Simulation summary

Hf3TeBr7 [Cm]
functional: r2SCAN+rVV10
hole effective mass along [010]: 4.4 m_0
hole effective mass at 5° from the a axis: 26 m_0

MgMn₂Ge₄O₁₂ [C2]
functional: r2SCAN+U
effective valence band density of states (300 K): 3.9e+20 cm⁻³
energy separation to the next valence band of the same spin: 0.39 eV
ΔE to VB top of opposite spin: 1.25 eV

LaPd4Cu [P-6m2]
functional: DFT (r2SCAN)
single-crystal elastic constant C11: 198 GPa
single-crystal elastic constant C12: 111 GPa
single-crystal elastic constant C13: 88.5 GPa
single-crystal elastic constant C33: 246 GPa
single-crystal elastic constant C44: 35.9 GPa

CaGe3Cl8 [Cm]
functional: r2SCAN+rVV10
Bader volume averaged over Ca sites: 13.2 Å3
Bader volume averaged over Ge sites: 18.2 Å3
Bader volume averaged over Cl sites: 32.2 Å3

Ca₃PtSn₅ [P6̄2m]
functional: DFT (r2SCAN)
single-crystal elastic constant C11: 69.4 GPa
single-crystal elastic constant C12: 65.6 GPa
single-crystal elastic constant C13: 29.0 GPa
single-crystal elastic constant C33: 105 GPa
single-crystal elastic constant C44: 23.9 GPa

CaZr(BO₃)₂ [R3̄]
functional: DFT (r2SCAN)
principal component of the electric field gradient at the oxygen site: -5.43 ×10²¹ V/m²
O-site field-gradient asymmetry parameter: 1
magnitude of e²qQ/h at the O site: 3.36 MHz
highest nuclear quadrupole resonance frequency of oxygen: 0.889 MHz

La₂Ni₃InSi₄ [P4̄m2]
functional: DFT (r2SCAN)
K0: 118 GPa

Rb3SBr [Pnma]
functional: r2SCAN+rVV10
electron m* (∥ b): 0.38 m_0
conduction-band effective mass along a: 0.38 m_0
conduction-band effective mass along c: 0.40 m_0

CrAlB [Cmcm]
functional: DFT (r2SCAN)
principal component of the electric field gradient at the chromium site: -0.96 ×10²¹ V/m²
Cr-site field-gradient asymmetry parameter: 0.18
magnitude of e²qQ/h at the Cr site: 3.48 MHz
highest nuclear quadrupole resonance frequency of chromium: 1.75 MHz
principal component of the electric field gradient at the aluminum site: -0.80 ×10²¹ V/m²
Al-site field-gradient asymmetry parameter: 0.53

PS₂F [Pnna]
functional: r2SCAN+rVV10
V/N: 21.1 A^3/atom

La₂Br₅ [P2₁/m]
functional: r2SCAN+rVV10
average net Bader charge per La atom: 1.76 e
average net Bader charge per Br atom: -0.70 e

Ta₆NbW₅ [Immm]
functional: DFT (r2SCAN)
calculated E_gap: 0.00 eV

Nb₂FeRuSb₂ [Pm]
functional: DFT (r2SCAN)
5s orbital population per Sb atom (occupied states): 1.4
occupied Sb 5s band centre relative to the VBM: -10.26 eV
5p orbital population per Sb atom (occupied states): 3.5
occupied Sb 5p band centre relative to the VBM: -3.78 eV

C₃H₃InO₆ [P6₃]
functional: r2SCAN+rVV10
hole effective mass mh* in the (001) plane: 24 m_0
hole eff. mass (c direction): 5.4 m_0

Pd2Sc2O7 [Fd-3m]
functional: DFT (r2SCAN)
Bader volume averaged over Pd sites: 11.2 Å3
Bader volume averaged over Sc sites: 8.5 Å3
Bader volume averaged over O sites: 11.2 Å3

Y₆NiAl₂ [P6̄2m]
functional: DFT (r2SCAN)
Ni atomic magnetic moment μ(Ni): 0.12 μ_B
Al atomic magnetic moment μ(Al): -0.10 μ_B

TiV₂Al₃ [Cmmm]
functional: DFT (r2SCAN)
ρλ figure of merit along the worst transport axis: 33.3 ×10⁻¹⁶ Ω m²

Zr₂TaRu₅Si₂ [P4/mbm]
functional: DFT (r2SCAN)
interband ε2 at 0.5 eV: 21
interband ε2 at 0.75 eV: 14
interband ε2 at 1 eV: 13
interband ε2 at 1.25 eV: 17
interband ε2 at 1.5 eV: 16
interband ε2 at 2 eV: 23

LaC [C2/m]
functional: DFT (r2SCAN)
ρλ figure of merit along the worst transport axis: 31.7 ×10⁻¹⁶ Ω m²

Co₄RhIr [Immm]
functional: DFT (r2SCAN)
density of electronic states at εF: 0.52 per eV per atom

Y₃Rh₄Ga₂ [C2/m]
functional: DFT (r2SCAN)
Y 4d projected DOS at the Fermi level (states/eV per Y atom): 0.49
Rh 4d projected DOS at the Fermi level (states/eV per Rh atom): 0.34
Ga 4s projected DOS at the Fermi level (states/eV per Ga atom): 0.038
Ga 4p projected DOS at the Fermi level (states/eV per Ga atom): 0.47

C11H9F2N5OS [P-1]
functional: r2SCAN+rVV10 shifted to the HSE06 gap
static refractive index n(0): 1.95
high-frequency dielectric constant: 3.79
589 nm refractive index: 2.19
double refraction at long wavelengths: 0.812
double refraction for 589 nm light: 1.239
optical absorption edge at 1 μm⁻¹ (direct transitions only): 2.59 eV

Y₈Zn₂In [C2/m]
functional: DFT (r2SCAN)
K0: 49 GPa

CaRhF6 [R-3]
functional: DFT (r2SCAN)
volume magnetization μ0M: 0.10 T